Computed values

At the r2SCAN+rVV10 level, BaCaIrGa (R3m) shows an iridium electric field gradient (V_zz) of 18.8 ×10²¹ V/m², an EFG asymmetry parameter η at the Ir site of 0.00, an abs(C_Q) for Ir of 371 MHz and an Ir NQR frequency ν_NQR (highest line) of 185 MHz. At the r²SCAN level, Y₂PdPt₂ (P4/mbm) shows a platinum electric field gradient (V_zz) of 30.9 ×10²¹ V/m² and an EFG asymmetry parameter η at the Pt site of 0.18. At the r²SCAN level, Ba₃AuGa (C2/m) shows a gold electric field gradient (V_zz) of -12.6 ×10²¹ V/m², an EFG asymmetry parameter η at the Au site of 0.88, an abs(C_Q) for Au of 167 MHz, an Au NQR frequency ν_NQR (highest line) of 93.6 MHz, a gallium electric field gradient (V_zz) of -4.60 ×10²¹ V/m² and an EFG asymmetry parameter η at the Ga site of 0.22. At the r2SCAN+rVV10 level, C₆H₁₀AuCl (P4₁) shows a gold electric field gradient (V_zz) of -46.8 ×10²¹ V/m², an EFG asymmetry parameter η at the Au site of 0.79, an abs(C_Q) for Au of 620 MHz and an Au NQR frequency ν_NQR (highest line) of 340 MHz. According to r²SCAN, Mn₂RhAuN (P4/mmm) has a gold electric field gradient (V_zz) of 11.8 ×10²¹ V/m² and an EFG asymmetry parameter η at the Au site of 0.00. At the r²SCAN level, LaPdAuAl₂ (P4/nmm) shows a gold electric field gradient (V_zz) of 6.03 ×10²¹ V/m², an EFG asymmetry parameter η at the Au site of 0.00, an abs(C_Q) for Au of 79.7 MHz and an Au NQR frequency ν_NQR (highest line) of 39.9 MHz. According to r²SCAN, Zr₄AuC₂As (P-6m2) has a gold electric field gradient (V_zz) of -23.0 ×10²¹ V/m², an EFG asymmetry parameter η at the Au site of 0.00, an abs(C_Q) for Au of 304 MHz, an Au NQR frequency ν_NQR (highest line) of 152 MHz and a carbon electric field gradient (V_zz) of 0.01 ×10²¹ V/m². At the r²SCAN level, La2TaIr3 (R-3m) shows an iridium electric field gradient (V_zz) of 18.6 ×10²¹ V/m², an EFG asymmetry parameter η at the Ir site of 0.33, an abs(C_Q) for Ir of 367 MHz and an Ir NQR frequency ν_NQR (highest line) of 187 MHz. According to r²SCAN, Zr₂TaPt (P4/mmm) has a platinum electric field gradient (V_zz) of -28.6 ×10²¹ V/m² and an EFG asymmetry parameter η at the Pt site of 0.00. At the r²SCAN level, Mg₆PtIn₃ (Pnnm) shows a platinum electric field gradient (V_zz) of 11.3 ×10²¹ V/m² and an EFG asymmetry parameter η at the Pt site of 0.25. At the r²SCAN level, Y₈Ir (P-62m) shows an iridium electric field gradient (V_zz) of 22.5 ×10²¹ V/m², an EFG asymmetry parameter η at the Ir site of 0.00, an abs(C_Q) for Ir of 445 MHz and an Ir NQR frequency ν_NQR (highest line) of 222 MHz. According to r²SCAN, laffittite (AgHgAsS₃) has a mercury electric field gradient (V_zz) of -36.0 ×10²¹ V/m², an EFG asymmetry parameter η at the Hg site of 0.43, an abs(C_Q) for Hg of 337 MHz and a Hg NQR frequency ν_NQR (highest line) of 173 MHz. According to r²SCAN, HfPt2Zn2 (Fddd) has a platinum electric field gradient (V_zz) of -6.61 ×10²¹ V/m² and an EFG asymmetry parameter η at the Pt site of 0.10. According to r2SCAN+rVV10, Y4IrCl5 (C2/m) has an iridium electric field gradient (V_zz) of 31.2 ×10²¹ V/m², an EFG asymmetry parameter η at the Ir site of 0.17, an abs(C_Q) for Ir of 616 MHz and an Ir NQR frequency ν_NQR (highest line) of 310 MHz. At the r²SCAN level, Sr₂AuZn₃Sn₄ (P-4m2) shows a gold electric field gradient (V_zz) of -9.28 ×10²¹ V/m² and an EFG asymmetry parameter η at the Au site of 0.00. According to r2SCAN+rVV10, KTlHgSe₂ (Pccm) has a mercury electric field gradient (V_zz) of -74.0 ×10²¹ V/m², an EFG asymmetry parameter η at the Hg site of 0.04, an abs(C_Q) for Hg of 692 MHz and a Hg NQR frequency ν_NQR (highest line) of 346 MHz. According to r²SCAN, Ba₅Pt₂Zn₅ (C2/m) has a platinum electric field gradient (V_zz) of 18.4 ×10²¹ V/m² and an EFG asymmetry parameter η at the Pt site of 0.10. According to r2SCAN+rVV10, Cs₄AuI₃ (Cmmm) has a gold electric field gradient (V_zz) of -0.59 ×10²¹ V/m², an EFG asymmetry parameter η at the Au site of 0.85, an abs(C_Q) for Au of 7.85 MHz and an Au NQR frequency ν_NQR (highest line) of 4.37 MHz. According to r²SCAN, Sr₆NiCu (P-31c) has a strontium electric field gradient (V_zz) of -4.84 ×10²¹ V/m², an EFG asymmetry parameter η at the Sr site of 0.30, an abs(C_Q) for Sr of 35.7 MHz, a Sr NQR frequency ν_NQR (highest line) of 5.91 MHz, a copper electric field gradient (V_zz) of 0.71 ×10²¹ V/m² and an EFG asymmetry parameter η at the Cu site of 0.00. According to r²SCAN, LaPtGaSi (Cmcm) has a platinum electric field gradient (V_zz) of -0.90 ×10²¹ V/m² and an EFG asymmetry parameter η at the Pt site of 0.68. At the r2SCAN+rVV10 level, RbHgPuTe₃ (P2₁/m) shows a mercury electric field gradient (V_zz) of -11.6 ×10²¹ V/m² and an EFG asymmetry parameter η at the Hg site of 0.93. According to r²SCAN, Sm₃Ir (Pnma) has an iridium electric field gradient (V_zz) of 21.1 ×10²¹ V/m², an EFG asymmetry parameter η at the Ir site of 0.64, an abs(C_Q) for Ir of 416 MHz and an Ir NQR frequency ν_NQR (highest line) of 222 MHz. At the r²SCAN level, Rh3Ir4Pt2 (C2/m) shows a platinum electric field gradient (V_zz) of 0.53 ×10²¹ V/m² and an EFG asymmetry parameter η at the Pt site of 0.30. According to r²SCAN, IrPt₄ (R-3m) has an iridium electric field gradient (V_zz) of 1.89 ×10²¹ V/m², an EFG asymmetry parameter η at the Ir site of 0.00, an abs(C_Q) for Ir of 37.2 MHz and an Ir NQR frequency ν_NQR (highest line) of 18.6 MHz.